DFT results

Ca,Ta:HfO2, orthorhombic Pbcn, 6.25% Ca + 12.5% Ta on cation sites, cell and ions relaxed to zero stress, single Hf26Ta4Ca2O64 SQS cell by r2SCAN+rVV10 => effective coordination of Ta atoms 5.7, average bond distance of Ta to its bonded neighbors 1.986 Å, effective coordination of Hf atoms 5.7, average bond distance of Hf to its bonded neighbors 2.078 Å, effective coordination of Ca atoms 5.9, average bond distance of Ca to its bonded neighbors 2.280 Å